Crystal  Symmetry  Functional  Result
Cl6 Dy1 K1 Na2  R3  r2SCAN+rVV10  ΔHf -2.4 eV atom⁻¹
C16H36Cu2F12N6O4P2  P-1  r2SCAN+rVV10  ΔHf -0.8 eV atom⁻¹
Fe3 Ga1 Nb2  P63/mmc  r2SCAN  imaginary dielectric function ε2 (interband only) at 0.5 eV 109; imaginary dielectric function ε2 (interband only) at 0.75 eV 69; imaginary dielectric function ε2 (interband only) at 1 eV 44; imaginary dielectric function ε2 (interband only) at 1.25 eV 38; imaginary dielectric function ε2 (interband only) at 1.5 eV 35; imaginary dielectric function ε2 (interband only) at 2 eV 26
P2 Ru1 Sr1 Ti1  I-4m2  r2SCAN  elastic shear modulus 29.5 GPa; Young's modulus E 79.7 GPa; Poisson ratio (ν) 0.35; calculated density 5.17 g/cm3; bulk modulus 86.0 GPa; Ranganathan–Ostoja-Starzewski anisotropy index 0.53